{"compound": "normal Si-O bond in the near-interface region of the HfSiO4/Si(001) stack", "system": "0.1 Å into the Si from interface 1, the upper (001) face of Si against HfSiO4, total charge 0, reaction: Si-O + HF → Si-F + H-O", "method": "HISS", "remark": "one path at one site in one model; an end point may not be fully relaxed; not checked against measurements", "reaction energy (final less initial state) [eV]": 1.59}
{"compound": "an O vacancy near the interface of SiO2 on the polar faces of 4H-SiC", "system": "2.6 Å into the amorphous SiO2 from interface 2, the C face, (000-1), of 4H-SiC against SiO2, total charge 0, reaction: Si-Si + H2O → Si-OH + H-Si", "method": "r2SCAN+rVV10", "remark": "one path at one site in one model; the reactants have a lower arrangement; not checked against measurements", "reaction energy (final less initial state) [eV]": -1.96}